We ran transition-state theory on optB88-vdW//r2SCAN+rVV10 (no better than guessing on published processes) on the initial uptake of B2H6 with no inhibitor on H/Ge(100)-(2×1) (1 H per dimer atom) vs a-SiO2 (OH density 4.1 nm⁻²) (under 10 Pa of precursor) (remark: r2SCAN+rVV10 missed its lab check on sticking probabilities; first steps on ideal surfaces, not a film's selectivity; one patch of a glass that a learned potential made; the slab has a lower form; this approach missed its lab check on selectivity; uptake on H-terminated Ge is rough) and found that its log10 of the uptake rate on hydrogen-terminated germanium relative to SiO2 at 400 °C is -3.5, its log10 of the uptake rate on hydrogen-terminated germanium relative to SiO2 at 500 °C is -2.9 and its log10 of the uptake rate on hydrogen-terminated germanium relative to SiO2 at 600 °C is -2.5.